Calculated properties

We ran r²SCAN on tetragonal Mn6PtGa (P4/mmm, tetragonal) and found that its maximum magnetic moment on an individual atom is 3.91 μ_B, its Js is 0.75 T, its Fermi-level spin polarization magnitude is 24 % and its FM stabilisation energy against the most favourable competing order is -206 meV per magnetic atom.
We ran PBE on cubic MnFe2As (Fm-3m, cubic) and found that its maximum magnetic moment on an individual atom is 2.61 μ_B, its Js is 1.01 T, its Fermi-level spin polarization magnitude is 94 % and its FM stabilisation energy against the most favourable competing order is 21 meV per magnetic atom.